GaIn₄AlTe₃Se₃, sheet, biaxial in-plane strain ε = +0.75%; HSE06@PBE; calculated energy band gap: 2.01 eV